DFT results

Calculations on the (101) LiSrAlN2 surface (space group P21/c) with r2SCAN yield an E_surf of 1.02 J/m^2.
Calculations on the (116) ZrGa2 surface (space group I41/amd) with r2SCAN yield an E_surf of 1.36 J/m^2.
With r²SCAN+rVV10, we obtain for the (01-1) Mg2TlSn2As5 surface (space group P1) (remark: perhaps lowered by a distortion) an E_surf of 0.73 J/m^2.
Calculations on the (11-1) surface of TiV2O7 (space group C2) with r2SCAN (remark: may be polar) yield an E_surf of 0.66 J/m^2.
With r²SCAN+rVV10, we obtain for the (111) Cs6Pb5GaBr18 surface (space group P-1) (remark: may be polar) an E_surf of 0.29 J/m^2.
With r2SCAN, we obtain for the (111) HgCd3Ta4O14 surface (space group Pmna) (remark: may be polar) an E_surf of 1.39 J/m^2.
Calculations on the (100) Ba10CuB5N12 surface (space group I-42m) with r2SCAN (remark: may be polar) yield an E_surf of 0.80 J/m^2.
With r2SCAN, we obtain for the (110) Zr2AlSi surface (space group Amm2) an E_surf of 1.82 J/m^2.
With r2SCAN, we obtain for the (10-1) surface of Zr3NiSi3 (space group C2/m) (no spin) an E_surf of 2.16 J/m^2.
With r2SCAN, we obtain for the (3-2-12) Ge3Ir2S3 surface (space group R-3) (remark: may be polar) an E_surf of 1.11 J/m^2.
Calculations on the (100) CdZn3S4 surface (space group Pmn21) with r²SCAN+rVV10 yield an E_surf of 0.61 J/m^2.
Calculations on the (001) surface of UTaN3 (space group Pnma) with r2SCAN yield an E_surf of 1.48 J/m^2.
With r2SCAN, we obtain for the (201) BaPdGe surface (space group P213) an E_surf of 0.91 J/m^2.
With r2SCAN, we obtain for the (111) Ti3Ge surface (space group Cmcm) an E_surf of 1.99 J/m^2.
Calculations on the (10-11) Tc3Co surface (space group R-3m) with r2SCAN yield an E_surf of 2.94 J/m^2.
Calculations on the (20-1) Ta35WN18 surface (space group Cm) with PBEsol yield an E_surf of 2.89 J/m^2.
With r2SCAN, we obtain for the (011) OsAsP surface (space group Pmn21) (remark: may be polar) an E_surf of 1.86 J/m^2.
With PBEsol, we obtain for the (101) KHf2N3 surface (space group I4/mmm) (remark: may be polar) an E_surf of 1.53 J/m^2.
Calculations on the (10-11) surface of BN (space group R3m) with r2SCAN (remark: may be polar) yield an E_surf of 2.88 J/m^2.
Calculations on the (101) K8Ag8Mg8HfSn7O32 surface (space group P1) with r²SCAN+rVV10 (remark: may be polar) yield an E_surf of 1.09 J/m^2.
Calculations on the (0001) surface of Sc2TlB3 (space group P-6m2) with r2SCAN yield an E_surf of 0.43 J/m^2.
Calculations on the (10-1) surface of Hf2O2SeS (space group P21) with r2SCAN yield an E_surf of 0.89 J/m^2.
Calculations on the (20-3) K4PtO5 surface (space group C2) with r2SCAN yield an E_surf of 0.31 J/m^2.
With r2SCAN, we obtain for the (10-10) BaTcO3 surface (space group P63/mmc) an E_surf of 1.03 J/m^2.